Within WC, InNiSbZn (P3m1, No. 156) (biaxially strained by +1.5% in the (0001) plane) is found to have a N(E) within ~0.2 eV of E_F of 0.403 states/eV per atom and a mean Fermi speed of 7.539 10⁵ m/s.

Ge₃Ni₃PtSi (Pm, No. 6) was studied in DFT-PBE, where its N(E) within ~0.2 eV of E_F equals 0.324 states/eV per atom.